Simulation summary

Within r2SCAN+SOC, the InPt₂Np₂ (100) surface in P4/mbm, tetragonal (7.6-Å-thick slab) is found to have a WF of 3.28 eV.